We ran BLYP on W2MoO9 [P-3m1] and found that its V/N is 14.4 Å3/atom.